Simulation summary

Q: What does r²SCAN+rVV10//rev-vdW-DF2 give for the bond scission of adsorbed CH<sub>2</sub>NH that gives CH<sub>2</sub>N* and H* on molybdenum (110) (remark: not checked against measurements)?
A: The reaction energy for separately adsorbed reactants and products is -0.60 eV.

Task: estimate the optB88-vdW//rev-vdW-DF2 result for the reaction Al(CH3)2* → Al(CH3)* + CH3* on Al-terminated θ-CuAl2(001) (remark: this method puts whole depositions too far uphill).
Answer: reaction energy for separately adsorbed reactants and products -0.19 eV

Task: estimate the RPBE//rev-vdW-DF2 result for the reaction SiBr* → Br* + Si* on Si-terminated Mo3Si(110) (remark: not checked against measurements).
Answer: reaction energy for separately adsorbed reactants and products 0.01 eV

Task: estimate the rev-vdW-DF2 result for the reaction C<sub>2</sub>H<sub>6</sub>(a) → C<sub>2</sub>H<sub>5</sub>(a) + H(a) on RhSi(011) in the MnP structure with Si termination (axes b < a < c) (remark: not checked against measurements).
Answer: reaction energy for separately adsorbed reactants and products -0.30 eV

Task: estimate the rev-vdW-DF2//r²SCAN+rVV10 result for the reaction Ru(tmm)(CO)3 → Ru(tmm)(CO)2* + CO* (Ru(tmm)(CO)3 = tricarbonyl(trimethylenemethane)ruthenium) at a full inhibitor layer of N,N-dimethylaniline (bound by PhNMe2 → C8H10N* + ½ H2; 1.9 per nm²) on bare Ru(0001) (1.57 nm² cell) (remark: not checked against measurements; the inhibitors move aside, over an unknown barrier).
Answer: reaction energy to the adsorbed products, relative to the separated reactants -0.80 eV

Q: What does r²SCAN+rVV10//rev-vdW-DF2 give for the reaction Al(CH3)(Cp)* → Al(Cp)* + CH3* on Al/Sc-terminated Al3Sc(111) (remark: this method puts whole depositions too far uphill)?
A: The reaction energy for separately adsorbed reactants and products is -0.19 eV.

Task: estimate the r²SCAN+rVV10//rev-vdW-DF2 result for the reaction CCHCHCHCHC* → CCHCHCHCC* + H* on Ir(111) (remark: not checked against measurements).
Answer: reaction energy for separately adsorbed reactants and products 0.55 eV

Task: estimate the rev-vdW-DF2 result for the reaction CH3C(CH2)NH2* → CH3C(CH)NH2* + H* on Rh(111) (remark: not checked against measurements).
Answer: reaction energy for separately adsorbed reactants and products -0.24 eV

Task: estimate the rev-vdW-DF2 result for the reaction Al(C2H5)2Cl* → Al(C2H5)2* + Cl* on Al-terminated Al3Ta(110) (remark: this method puts whole depositions too far uphill).
Answer: reaction energy for separately adsorbed reactants and products 0.47 eV

Task: estimate the optB88-vdW//rev-vdW-DF2 result for the reaction CH3CH2CH2* → CH3CH2CH* + H* on Ni/Si-terminated NiSi(111) (remark: not checked against measurements).
Answer: reaction energy for separately adsorbed reactants and products 0.11 eV

Q: What does rev-vdW-DF2//r²SCAN+rVV10 give for the reaction CH3* + H* → CH4(g) (recombinative desorption) at two neighbouring top atoms (Ga-CH3 and Ga-H) on otherwise H-terminated GaN(0001) with one Si atom substituted at the nearest equivalent top-layer site not bonded to the reaction site (H on three top atoms in four, 1.05 nm² cell) (remark: not checked against measurements)?
A: The energy change of reaction up to the adsorbed products is 1.89 eV.

Q: What does optB88-vdW//r²SCAN+rVV10 give for the reaction aniline → C6H6N* + H* (by C-H scission) on Cu (110), bare (1.08 nm² cell) (remark: not checked against measurements)?
A: The reaction energy to the adsorbed products, relative to the separated reactants is -0.59 eV.